Computed values

When glassy Zn₀.₅Ga₀.₂₃Sn₀.₁₅W₀.₁₂O₁.₅₀₅ is calculated with DFT-r2SCAN (remark: a learned potential made the glass), the static dielectric constant is 13.541.